Simulation summary

According to r2SCAN molecular dynamics, the recoil ejection of AlCl2 from the surface of OH-terminated a-Al₂O₃, reconstructed, with 5.4 Cl/nm² substituted for OH (single 23.68 eV recoil event, entire AlCl₂ fragment knocked perpendicularly away from the surface, initially held by 2 Al–O bonds with its Al atom 1.77 Å lower than the highest atom, lateral cell area 1.11 nm², 0 K) (remark: a learned potential made the glass) has a kinetic energy of AlCl₂ along the surface normal at t = 61.57 fs of 11.44 eV, a kinetic energy of AlCl₂ along the surface normal at t = 72.07 fs of 10.16 eV, a kinetic energy of AlCl₂ along the surface normal at t = 82.57 fs of 9.55 eV and a kinetic energy of AlCl₂ along the surface normal at t = 94.57 fs of 9.24 eV.